HSE06 ΔSCF on r2SCAN+rVV10 geometries predicts that an F atom (bonded to C, and to Zr of the surface) of intact adsorbed hexafluoroacetylacetone (enol) on bare monoclinic-phase ZrO2 (-111) substrate (adsorbed at a surface density of 0.75 × 10¹⁴ per cm²) (remark: not checked against measurements; at best metastable, as a reacted form is lower) has a core-level F 1s binding-energy shift (relative to F bonded to C in gaseous Hhfac, 1.35 Å from its heavy neighbour) of -1.70 eV. DD-PBE0 on r2SCAN+rVV10 geometries gives the Ruddlesden-Popper phase Ba3Zr2O7 ((001) film at -2% biaxial strain, space group Ccce) (remark: not checked against measurements) a calculated band gap of 5.42 eV. PW6B95-D3(BJ)//ωB97X-D3(BJ) predicts that the gas-phase oxygen transfer Ir(EtCp) + N2O → IrO(EtCp) + N2 (remark: the same calculation in ωB97M-V missed its lab check on transition metals' reaction enthalpies; strong spin-orbit coupling is left out) has a reaction enthalpy at 298 K of -469.6 kJ/mol. r2SCAN-D4//ωB97X-D3(BJ) predicts that the gas-phase dissociative electron attachment e⁻ + Ti(O)H → TiO⁻ + H (remark: not checked against measurements) has a thermochemical threshold energy at 0 K of 1.44 eV. DFT-r2SCAN gives a Ga atom (with a share of the trapped electrons; neighbours O at 1.88, 1.88 and 1.94 Å; nearest metal Ga at 2.46 Å; 1.31 Å from the defect) at an O vacancy holding one H (charge -1; as H on metal; the missing O was bonded to 3 Ga; nearest metals Ga at 1.3 Å, Ga at 1.8 Å, Ga at 2.5 Å, Ga at 3.0 Å and Ga at 3.1 Å) in amorphous Ga2O3 (remark: a learned potential made the glass; metals trap two of the electrons, and in HSE06 such forms are almost never as stable as charge +1) a gain of s electrons in the atom's sphere (relative to the same atom without the defect) of 0.13. transition-state theory on optB88-vdW//r2SCAN+rVV10 gives the reaction O-H* + Ru(EtCp)2 → O-Ru(EtCp)* + EtCpH (Ru(EtCp)2 = bis(ethylcyclopentadienyl)ruthenium) at a full inhibitor layer of (dimethylamino)dimethyl(octyl)silane (bound by SiMe2(nOct)(NMe2) + H* → SiC10H23* + C2H7N; 0.7 per nm²) on methylated amorphous SiO2 (a model of SiOCH), with 2.8 Si-CH3 and 1.4 OH per nm² (1.45 nm² cell, gas at 10 Pa) (remark: not checked against measurements; one patch of a glass that a learned potential made; the slab may have a lower form; with estimated vibrations) a log10 of the net rate per site in s⁻¹, ignoring competing reactions (150 °C) of -20.4, a log10 of the net rate per site in s⁻¹, ignoring competing reactions (250 °C) of -16.8 and a log10 of the net rate per site in s⁻¹, ignoring competing reactions (350 °C) of -13.4. r2SCAN+rVV10 gives octafluorocyclobutane adsorbed on Mo(110), with half a layer of O in threefold hollows (2×1) (molecularly adsorbed at 0.89 per nm²) a shortest nonbonded distance from adsorbate F to surface Mo of 3.05 Å and a largest change in C-F bond length on adsorption of 0.014 Å. r2SCAN+rVV10 predicts that the reaction [CH3O]* + Ru(EtCp)2 → EtCp* + [CH3O]Ru(EtCp) (Ru(EtCp)2 = bis(ethylcyclopentadienyl)ruthenium) at a full inhibitor layer of trimethoxy(propyl)silane (bound by Si(nPr)(OMe)3 → SiC5H13O2* + CH3O*; 1.7 per nm²), less one molecule per cell, on bare TiN(100) surface (1.78 nm² supercell) (remark: an unconfirmed saddle; its electronic state is in doubt) has a reacting Ru-O distance at the transition state of 3.01 Å, a reacting C-Ti distance at the transition state of 2.66 Å, a reacting Ru-C distance at the transition state (shortest of 5) of 2.16 Å and a reacting Ru-C distance at the transition state (longest of 5) of 3.11 Å.